Computed values

compound & symmetry & functional & softest optical mode frequency at q = 0 (negative if unstable) [1/cm] \\
\hline
AuScTe2 & P-3m1 & PET-OMat-S (machine-learned potential) & 36.68 \\
Bi2O2Se & I4/mmm & MACE-MPA-0 (machine-learned potential) & 26.76 \\
Ta2Nb2MoRuN6 & P-6 & SevenNet-0 (machine-learned potential) & -73.41 \\
PtFe4 & I4/mmm & EAM (force field) & 122.8 \\